Computed values

When an ordered monolayer of the thiol C11H25NS (R-SH → RS* + H*, R = 11-aminoundecyl, H* on a surface anion) on bare α-Al2O3(0001) slab (2-molecule cell, 3.41 molecules/nm²) is calculated with optB88-vdW on rev-vdW-DF2 geometries (remark: this kind of calculation missed its lab check; such changes were mostly too negative), the work function shift ΔΦ on coating (vacuum-level step, excluding band bending) is 1.33 eV.

When the reaction O-H* + HfCp(NMe2)3 → O-Hf(NMe2)3* + CpH (first ligand exchange) on hydroxylated monoclinic-phase HfO2 (-111), OH site density 2.3 per nm² terminal plus 2.3 per nm² bridging (in-plane supercell area 1.31 nm²) is calculated with r²SCAN+rVV10, the Bader atomic charge Q(H) of the reacting atom in the transition-state structure is 0.37 e and the Bader atomic charge Q(Hf) of the reacting atom in the transition-state structure is 2.49 e.

We ran r²SCAN + SOC + Boltzmann transport with a constant relaxation time on LiSnS2 (R-3m) (r2SCAN structure) (remark: the same calculation in r2SCAN missed its lab check on Hall coefficients for a constant mean free path; the lattice has imaginary phonons at 295 K in one or more functionals; the mean Hall coefficient's sign depends on the scattering that is assumed) and found that its ordinary Hall coefficient for B ∥ a and ωcτ ≪ 1 at 295 K (RH < 0 for electrons) is 0.975 ×10⁻¹⁰ m³/C, its low-field ordinary Hall coefficient RH at 295 K for B ∥ c is -3.61 ×10⁻¹⁰ m³/C and its ordinary Hall effect (OHE) coefficient averaged over orientations at 295 K (weak field, negative for electrons) is -0.554 ×10⁻¹⁰ m³/C.

We ran r²SCAN-D4//ωB97X-D3(BJ) on the gas-phase oxidative addition IrCl(CO)3 + Si2H6 → Ir(SiH3)2Cl(CO)3 (remark: the same calculation in ωB97M-V missed its lab check on activation energies) and found that its singlet TS enthalpy relative to isolated reactants (T = 298 K) is 34.8 kJ/mol.

When a Si_3≡Si• defect near the interface of the HfO2/SiO2/Si(001) stack (0.6 Å into the Si from interface 4, the lower (001) face of Si against SiO2, total charge 0, reaction: Si-H + H2O → Si-OH + H2) is calculated with HISS (remark: one path at one site in one model; an end point may not be fully relaxed; more than one step, with one saddle converged; the products have a lower arrangement; not checked against measurements), the backward barrier is 1.90 eV.

When a C atom (bonded to H, C and N; one of 2 alike) of intact adsorbed 1,3-dimethylimidazol-2-ylidene on Mo(110), with half a layer of O in threefold hollows (2×1) (coverage 0.89 per nm²) is calculated with r²SCAN+rVV10, the C-H bond distance is 1.07 Å, the interatomic distance between bonded C atoms is 1.35 Å, the C-N bond distance is 1.37 Å and the vertical position with respect to the top non-H surface atom prior to adsorption is 3.4 Å.

When a surface Ge atom (bonded to 3 Ge, and to N of the adsorbate; level with the adsorbate-free surface's top heavy atom) beside the adsorbed product of the step Ge-H* + SiMe3(NMe2) → Ge-NMe2* + SiHMe3 on H/Ge(100)-(2×1) (1 ML, one H per dimer atom) (adsorbate coverage of 0.78 per nm²) is calculated with HSE06 ΔSCF on r²SCAN+rVV10 geometries (remark: a 3p hole stands in for the 3d one; the product may have lower forms), the Ge 3d5/2 binding energy (referenced to the vacuum level of the adsorbate-free surface, calibrated to one measured line) is 33.98 eV and the XPS chemical shift of Ge 3d5/2 from the substrate component is 0.28 eV.

When CHCHC* on Al-terminated Al3Ta(110) is calculated with rev-vdW-DF2, the shortest adsorbate-to-substrate C–Al bond distance is 2.00 Å, the shortest adsorbate-to-substrate C–Ta bond distance is 2.27 Å, the length of the longest C-C bond within the adsorbed species is 1.44 Å and the internal C-H bond length of the adsorbate is 1.10 Å.

When the binding of NO3⁻ to [Au(H2O)2]⁺ in water to form [Au(NO3)(H2O)] and H2O (ligand, in any protonation state: nitrate) is calculated with ωB97M-V/SMD//B3LYP-D4 with 12 explicit outer waters plus a DLPNO-CCSD(T) correction found without them (remark: the same calculation in ωB97M-V/SMD missed its lab check; the method's mean absolute error on like measurements is 2.3 log units), the binding constant expressed as log10 K at 25 °C is 1.6.

When the (H_{i} + N_{Te}) complex in cubic zinc telluride (charge 0, C3v symmetry, local vibrational mode: the 2nd highest of 5, a bend or wag of H across its bond to N, 2-fold degenerate) is calculated with PBEsol at r²SCAN's lattice, the harmonic vibrational frequency (64-site supercell, single k-point) is 853 cm⁻¹.

When a surface N atom (bonded to H and Si, and to O of the adsorbate; 0.5 Å below the adsorbate-free surface's top heavy atom) beside reacted O2 (split into O (on N) and O (on Si)) on Si3N4 (amorphous, 4.3 NH2 + 4.3 NH per nm²) (adsorbate coverage of 0.86 per nm²) is calculated with r²SCAN on r²SCAN+rVV10 geometries (remark: one small patch, and a learned potential made the glass; the surface is metastable, as it has a lower form; other products may be lower; less sure, as electrons probably drifted into a level that the hole pulls down), the Bader atomic charge q(N) in the core-hole final state, hole charge counted is -0.86 e.

When gaseous Co(iPr-amd)2 (iPr-amd: N,N'-diisopropylacetamidinato) is calculated with ωB97M(2)//PBE0-D3(BJ), the energy of the doublet relative to the quartet is 22.6 kJ/mol.

When hydrogen abstraction from N2H4* by hfac* yielding NH2NH* and Hhfac* on the (111) face of iridium (Hhfac: hexafluoroacetylacetone (enol), hfac: hexafluoroacetylacetonate) is calculated with harmonic transition-state theory on r²SCAN+rVV10//rev-vdW-DF2 (remark: the same calculation in rev-vdW-DF2 missed its lab check on barriers; a lower minimum lies just before the saddle), the log10 of the forward rate constant in s⁻¹ at 200 °C, per site at unit coverages is 13.0, the log10 of the forward rate constant in s⁻¹ at 300 °C, per site at unit coverages is 13.1 and the log10 of the forward rate constant in s⁻¹ at 400 °C, per site at unit coverages is 13.0.

When Lu3SnC (Pm-3m) (r2SCAN-relaxed structure) is calculated with DFT-HSE06, the ρ₀ × λ, isotropic constant electron mean free path is 20.1 ×10⁻¹⁶ Ω m².

We ran ωB97M-V/SMD//B3LYP-D4 on the aqueous cleavage of the Si-N bond of Si(OH)3-NHSiH3 (a cluster model of silicon nitride) by water (helped by H2PO4⁻) (3 further explicit waters, etchant at 1 mol/L, an alternative to the lowest path found, associative path) (remark: this method missed its lab check; ωB97M-V's Si-N barriers are far below those from measured etch rates) and found that its maximum Gibbs energy rise from the reactants or any minimum to a later transition state at 25 °C is 62.6 kJ/mol.

When the thermal ALD cycle MoF5 → purge → SiH4 → purge for Mo3Si on the Si-terminated (110) surface of Mo3Si (doses: 10 Pa for 2 s then 100 Pa for 10 s, with 5 s purges) is calculated with a mean-field microkinetic model on optB88-vdW//rev-vdW-DF2 (worse than guessing on published processes) (remark: this model missed its lab check; growth from the precursor alone may be false; some by-products' volatility is assumed; saturation is unsure, as dense layers rebuild the surface; self-limited growth, off the film's composition), the net areal density of Mo atoms added per cycle at 100 °C is 1.7 atoms/nm² and the net areal density of Si atoms added per cycle at 100 °C is 3.4 atoms/nm².